DFT results

Compound & Method & Remark & Result \\
\hline
single Ru adatom on Ta(110) with 0.25 ML Mn substituted into the top layer & r2SCAN+rVV10 & not checked against measurements; a lower route may have been missed; the clean slab's structure differs between functionals; the added element's arrangement is assumed & ΔE$_{hop}$, easy direction 0.872 eV \\
single Mo adatom on Al(111) with 0.25 ML Sn substituted into the top layer & DFT-PBEsol & not checked against measurements; a lower route may have been missed; the adatom is metastable, as it's lower once it enters or rearranges the surface; the adatom is partly embedded, or the surface buckles under it; the added element's arrangement is assumed & ΔE$_{hop}$, easy direction 1.208 eV; exchange diffusion barrier with a surface atom 0.349 eV \\
isolated O adatom on Pt(100) & r2SCAN+rVV10 & this method missed its lab check on barriers & ΔE$_{hop}$, easy direction 0.281 eV \\